Calculations on zircon-type lutetium orthovanadate with r2SCAN meta-GGA yield a ρ of 6.29 g/cm³, an energy above the convex hull of competing phases of -196 meV atom⁻¹ and a cohesive energy per atom of 6.64 eV per atom. Experiment gives LuVO4 (I41/amd) a density of 6.23 g/cm³ (zircon type). With r2SCAN+rVV10, we obtain for trigonal bismuth tellurobromide [P3m1, trigonal] a ρ of 6.57 g/cm³, an energy above the convex hull of competing phases of -38 meV atom⁻¹ and a cohesive energy per atom of 2.73 eV per atom. Experimentally, BiTeBr (P3m1) has a density of 6.65 g/cm³ (experimental density).